Computed values

Compound; Case; Theory; Remark; ¹⁷O quadrupole coupling constant (C_Q) [MHz]; Electric field gradient asymmetry parameter
a-InGaZnO4 model prepared by cooling at 270 K/ps; "O atom (bonded to 3 In and 1 Ga; 3.29 Å from the defect) at an O vacancy (charge 0; the missing O was bonded to 2 In and 1 Ga; nearest metals Ga at 1.1 Å, In at 2.0 Å, In at 3.0 Å, Zn at 3.2 Å and In at 3.6 Å)"; r²SCAN; "such values missed their lab check; a learned potential made the glass; includes a lasting rearrangement of the glass"; -2.34; 0.73